According to GGA-PBEsol, O7 S1 W4 (space group No. 146) has a reflectance at 589 nm of 54.92 %, a refractive index at 589 nm of 1.854, an extinction coefficient at 589 nm of 2.882, a refractive index at 193 nm of 2.123 and an extinction coefficient at 193 nm of 1.388.